Calculated properties

[rev-vdW-DF2] Pd in place of one Si atom 3.0 Å below the Co/Si-terminated CoSi(100) surface: height of Pd relative to the top atomic plane of the clean surface = -2.93 Å, shift of Pd from its lattice site = 0.06 Å, closest palladium–cobalt contact distance = 2.49 Å, closest palladium–silicon contact distance = 2.60 Å, net charge on palladium (Bader partitioning) = -0.46 e, maximum displacement of the host atoms = 0.33 Å